Computed values

Q: What does HISS give for V_O + F near the interface of a-Al<sub>2</sub>O<sub>3</sub> on bixbyite In<sub>2</sub>O<sub>3</sub>(001) (4.7 Å into the bixbyite In2O3 from interface 1) (remark: one site in one model; not checked against measurements)?
A: The energy released on binding a free F atom, with the defect in charge state +1 both before and after is 6.09 eV, the F binding energy (relative to the isolated atom, positive means bound) with the electron chemical potential at the VBM of In<sub>2</sub>O<sub>3</sub> (bixbyite) is 2.78 eV, the E<sub>bind</sub>(F) (isolated-atom reference, exothermic positive, E<sub>F</sub> at midgap of bixbyite In<sub>2</sub>O<sub>3</sub>) is 4.55 eV and the E<sub>b</sub> vs. free F atom (E<sub>F</sub> = E<sub>c</sub> of bixbyite In<sub>2</sub>O<sub>3</sub>, > 0 if bound) is 5.93 eV.

Task: estimate the rev-vdW-DF2 result for the reaction NiCp2* + H* → Ni(Cp)* + CpH* on Ni/Si-terminated NiSi(111) (remark: the surface itself rearranges; the saddle is only one stage's, and another may be higher; DFT didn't follow the whole path).
Answer: TS Ni···C distance (bond cleavage) 1.92 Å, forming C-H bond distance at the TS 1.57 Å, magnitude of the TS imaginary frequency with the slab atoms held fixed 907 cm^-1, net Bader charge of the adsorbate at the transition state -1.40 e and zero-point energy contribution to the forward activation barrier -0.11 eV

Q: What does HSE06-D3(BJ)//r2SCAN+rVV10 give for the reaction NH3(g) + CH3* → NH2* + CH4(g) (exchange with a surface group; the molecule's H atom bonds to the surface group's C atom, and the rest of the molecule stays on the surface) at a surface In atom next to Ga on otherwise hydrogen-covered GaN(0001) surface (H on three top atoms in four, a neighbouring Ga bears H, 1.05 nm² cell) (remark: not checked against measurements)?
A: The precursor-state adsorption energy before reaction (negative = bound) is -1.91 eV, the reaction energy from separated reactants to separated products is -0.82 eV, the reaction energy ΔE, separated reactants → adsorbed products (before desorption) is -1.17 eV and the desorption energy E<sub>des</sub> (gaseous product) is 0.35 eV.

Task: estimate the r2SCAN + Landauer transport result for Ta solute at the bcc Mo Σ13 (431)[-111] STGB (substituting for Mo, 3.95 solute atoms per nm²) (remark: this method missed its lab check on pure metals' clean boundaries; may not be converged).
Answer: excess specific resistance relative to the clean boundary -0.003 fΩ m², resistance-area product 0.808 fΩ m², average electron reflection coefficient 48.8 % and Landauer conductance divided by cross-sectional area 0.6046 ×10¹⁵ S/m²